Calculated properties

One phosphorus atom captured by a single vacancy in Pd (Fm-3m, #225) (P neighboring 8 Pd, incl. vacancy formation, μ_P from PH3 with H2 as product) was studied in RPBE on rescaled r²SCAN geometries (remark: not checked against measurements; run without spin, though r2SCAN would give the crystal moments), where its solution energy without ZPE correction equals -0.74 eV and its impurity solution energy after r2SCAN zero-point correction equals -0.94 eV.

thermal ALD of RuSi on Ru/Si-terminated CsCl-type RuSi(110) from Ru(EtCp)2, then SiH2Cl2 (doses: 10 Pa for 2 s then 100 Pa for 10 s, with 5 s purges) was studied in a mean-field microkinetic model on rev-vdW-DF2 (worse than guessing on published processes) (remark: this model missed its lab check; growth from the precursor alone may be false; the model has no sink for the precursor's carbon, so any that stays limits growth; some by-products' volatility is assumed; no growth of RuSi; that may be false, as this functional puts deposition too far uphill), where its net per-cycle Ru growth at 100 °C equals 0.00 atoms/nm² and its net per-cycle Si growth at 100 °C equals 0.00 atoms/nm².

Ag on Zn's site at the intrinsic stacking fault on (111) in ZnS (F-43m) (charge -1) was studied in r2SCAN (remark: not checked against measurements), where its dopant segregation energy at the site closest to the fault plane, taken from the side of the polar fault with the lower dopant energy, negative values meaning segregation is favored equals 0.006 eV and its minimum segregation energy over sites near the planar fault, for the side of the polar fault on which the defect has the lower energy, negative if bound to the fault equals -0.007 eV.

A C atom (in C5H7O2; bonded to 3 H and C; C-C 1.49 Å) of reacted acetylacetone (enol) (split into C5H7O2 (on Hf) and H (on O)) on hydroxylated monoclinic HfO2(-111), with 2.3 terminal OH, 2.3 bridging OH and 2.3 H2O per nm² (coverage 0.76 per nm²) was studied in PBEsol ΔSCF on r²SCAN+rVV10 geometries (remark: its lab check passed, but had no case like this; other products may be lower), where its EB(C 1s) (adsorbate-free surface E_vac = 0, calibrated to one experimental line) equals 289.51 eV.

Within HISS, a silicon vacancy with 3 added hydrogen atoms near the interface of Si3N4 on silicon(001) (z = 3.8 Å into Si, with z = 0 at interface 1) (remark: one site in one model; the defect moves or rebonds away from this site; includes a wider rearrangement of the stack; the carrier is trapped on other atoms nearby; not checked against measurements) is found to have an energy of the passivation reaction with respect to free H2 molecules, for a Fermi level at the center of the Si bandgap (negative values exothermic) of -2.22 eV.

Within HSE06, the fluorine-nitrogen pair (F_O–N_O) in alpha-Al2O3 (charge -1, spin 1/2, about C1 symmetry, nucleus: O with 4 Al at 1.82 to 2.11 Å, 2.11 Å from the atom with the most spin) (remark: this charge is never the stable one) is found to have an integrated p spin density inside the atomic PAW sphere of 0.023 electrons.

An O atom (bonded to 3 Ga; 3.14 Å from the defect) at interstitial H (charge -1; as H on metal; nearest metals Zn at 1.8 Å, In at 1.9 Å, Ga at 2.9 Å, Zn at 2.9 Å and In at 3.1 Å) in amorphous 1:4:1 indium-gallium-zinc oxide was studied in r2SCAN (remark: such values missed their lab check; a learned potential made the glass; usually not the lowest form at this charge), where its NQCC C_Q for ¹⁷O equals 4.19 MHz and its electric field gradient asymmetry parameter equals 0.81.

Si–Si bond cleavage in the silicon cluster model SiH2(OH)-SiH3 by HF2⁻ in the presence of NH4⁺ in aqueous solution (with 3 extra water molecules treated explicitly, 1 mol L⁻¹ preassembled etchant, via an associative pathway) was studied in LC-ωPBE-D3(BJ)/SMD//B3LYP-D4 (remark: this method missed its lab check; rough, as its top isn't a saddle), where its overall free-energy barrier ΔG‡ (25 °C, largest climb from the reactants or any earlier minimum) equals 90.4 kJ mol⁻¹ and its log10 of the Eyring rate constant per bond (s⁻¹) at 25 °C and 1 M preassociated etchant equals -3.0.

Within HSE06-D3(BJ)//r²SCAN+rVV10 with a ωB97M-V cluster correction, the reaction O-InMe2* + MeNH2 → O-InMe(NHMe)* + CH4 (co-reactant's ligand exchange; following O-H* + InMe3 → O-InMe2* + CH4; the grafted In is bonded to one O and one OH of the surface) on α-cristobalite SiO2(101) with 4.9 single silanols per nm² (1.63 nm² cell) (remark: r2SCAN+rVV10 missed its lab check on barriers) is found to have an activation energy Ea measured from the adsorbed state of 1.34 eV and an ETS relative to the separated reactants of 0.30 eV.

Within rev-vdW-DF2, CH3CH2CH adsorbate on Al/Cu-terminated θ-phase CuAl2(101) is found to have a shortest C–Al bond length between adsorbate and surface of 2.04 Å, a shortest C–Cu bond length between adsorbate and surface of 2.08 Å, a longest carbon-hydrogen bond length in the adsorbate of 1.12 Å and a length of the C–C bond in the adsorbed state of 1.53 Å.

Within r2SCAN, a Ga atom (bonded to 4 O; 3.02 Å from the defect) at an O vacancy (charge +2; the missing O was bonded to 3 Ga; nearest metals Ga at 2.1 Å, Ga at 2.2 Å, Ga at 3.0 Å, Ga at 3.1 Å and Ga at 3.3 Å) in glassy Ga2O3 (remark: not checked against measurements; a learned potential made the glass; without the cell's charged background, about 0.2 eV higher per unit of positive charge; with the core hole its sign may differ) is found to have an initial-state ΔBE(Ga 1s) vs. the Ga mean in the defect-free film of 0.41 eV and an initial-state Ga 1s core-level shift (CLS) from the same atom's binding energy in the pristine structure of 0.21 eV.

diffusion of the pair of substitutional Si and a vacancy on Al sites along the Σ5 (310)[001] symmetric tilt grain boundary in L12 Al3Sc was studied in RPBE (remark: not checked against measurements), where its ΔEm ([001]) equals 1.37 eV, its ΔEm ([1-30]) equals 1.93 eV, its lowest-direction migration energy relative to bulk equals 0.38 eV and its migration barrier in the easiest direction minus the bulk's, plus the segregation energy equals -1.00 eV.

substitutional C on an O site near the amorphous HfO2/amorphous InGa3Zn2O8 interface (at a depth of 1.9 Å in amorphous InGa3Zn2O8 from interface 1) was studied in TASK (remark: one site in one model; a metastable level in HSE06; includes a wider rearrangement of the stack; the same calculation in HSE06 missed its lab check), where its trap energy ET − EV for the +1/0 transition, with respect to the a-InGa3Zn2O8 valence band equals 1.63 eV.

Silicon substituting for zirconium in t-ZrO2 was studied in HSE06 (remark: this charge state isn't settled), where its nearest-neighbor Si-O distance (charge state -2) equals 1.63 Å and its Δr(Si) from the lattice site, q = -2 equals 0.71 Å.

gaseous MnBr(CO) (name: bromo(carbonyl)manganese) was studied in binary-encounter-Bethe (BEB) theory on G0W0 levels//ωB97X-D3(BJ) (remark: not checked against measurements), where its electron-impact total ionization cross section (TICS) at 50 eV equals 10.4 Å², its electron-impact total ionization cross section (TICS) at 70 eV equals 11.1 Å², its electron-impact total ionization cross section (TICS) at 100 eV equals 10.9 Å², its electron-impact total ionization cross section (TICS) at 200 eV equals 9.02 Å², its electron-impact total ionization cross section (TICS) at 500 eV equals 5.55 Å² and its electron-impact total ionization cross section (TICS) at 1000 eV equals 3.44 Å².

O-vacancy defect in amorphous SnO2 was studied in r2SCAN (remark: a learned potential made the glass; not checked against measurements), where its standard deviation over sites of the lowest single-hop vacancy migration barrier, charge +2 equals 0.42 eV.

The nitrogen-sulfur pair (N_As–S_As) in GaAs (charge +1, Cs symmetry, local vibrational mode: the highest of 3) was studied in HSE06 at r²SCAN's lattice (remark: the cell may be too small), where its harmonic vibrational frequency (64-site supercell, single k-point) equals 475 cm^-1.

Si-site Re at a full 60° dislocation in Si (Fd-3m, #227) (Burgers vector 1/2⟨110⟩, line along ⟨110⟩, glide plane (111), core structure: glide set, with a 5/7 ring and its core atoms paired along the line, one defect per 15.4 Å of line) was studied in r2SCAN, where its Re nearest-neighbour distance at the dislocation core (q = -1) equals 2.26 Å, its Löwdin atomic charge of Re at the dislocation core (defect charge state -1) equals 0.04 e, its distance from the dislocation core center to the most stable site, q = -1 equals 2.4 Å and its ΔV/V (Voronoi) of its most favorable site in the clean core (q = -1) equals -7.7 %.

thermal ALD of Ni on Ni(111) from Ni(CH2CHCH2)Cp, then H2 (doses: 10 Pa for 2 s then 100 Pa for 10 s, with 5 s purges) was studied in a mean-field microkinetic model on optB88-vdW//rev-vdW-DF2 (worse than guessing on published processes) (remark: this model missed its lab check; the model has no sink for the precursor's carbon, so any that stays limits growth; no sign that the precursor is stable), where its T_max of the ALD window (temperature scan from 50 to 400 °C) equals 400 °C.

The boron-nitrogen pair (B_Ga–N_i) in GaN (charge +3, Cs symmetry, local vibrational mode: the 10th highest of 13, in a phonon gap) was studied in r2SCAN (remark: its lab check passed, but had no case like this), where its ¹¹B→¹⁰B isotope shift of the harmonic frequency for the defect's B atom equals 3.9 cm^-1 and its harmonic wavenumber shift Δν for ¹⁵N-for-¹⁴N substitution at one nitrogen atom 1.45 Å from the defect's boron equals -5.7 cm^-1.

Within r²SCAN on r²SCAN+rVV10 geometries, a surface Ti atom (bonded to 5 N, and to Co and C of the adsorbate; 0.3 Å above the adsorbate-free surface's top heavy atom) beside the adsorbed product of the step CoCp(CO)2 → Co(C5H5)(CO)* + CO* on pristine TiN(100) (coverage 0.86 × 10¹⁴ cm⁻²) (remark: the product may have lower forms) is found to have a Bader atomic charge q(Ti) in the electronic ground state of 1.80 e and a Ti Bader charge (core-hole state, incl. hole charge) of 1.44 e.

Within transition-state theory with Eckart tunneling on PBE0-D3(BJ)//ωB97X-D3(BJ), gas-phase silyl group transfer between SnCl2 and SiHCl3 producing Sn(SiCl3)Cl and HCl (remark: not checked against measurements) is found to have a log10(k∞/cm³ molecule⁻¹ s⁻¹) at 100 °C of -30.3, a log10(k∞/cm³ molecule⁻¹ s⁻¹) at 200 °C of -27.0, a log10(k∞/cm³ molecule⁻¹ s⁻¹) at 300 °C of -24.8 and a log10(k∞/cm³ molecule⁻¹ s⁻¹) at 400 °C of -23.2.

Within rev-vdW-DF2, Mo(CO)6 surface species on a Mo5Si3(110) slab with silicon termination (remark: this method missed its lab check on binding energies) is found to have a ΔG of adsorption at 200 °C and a pressure of 10 Pa, harmonic adsorbate model of 0.88 eV, a ΔG of adsorption at 300 °C and a pressure of 10 Pa, harmonic adsorbate model of 1.13 eV and a ΔG of adsorption at 400 °C and a pressure of 10 Pa, harmonic adsorbate model of 1.37 eV.

Within optB88-vdW//rev-vdW-DF2, the reaction Al(EtCp)Cl2* → AlCl2* + (EtCp)* on Al-terminated Ni2Al3(10-11) (remark: the same calculation in rev-vdW-DF2 missed its lab check) is found to have an ETS − EIS, with the adsorbed reactant as initial state of 0.51 eV and an energy of the activated complex relative to the reactant in the gas phase of -2.18 eV.